Br1 In2 P1, isolated sheet, in-plane strain: +2.4%, biaxial / PBE+D3(BJ) / electron affinity: 5.4 eV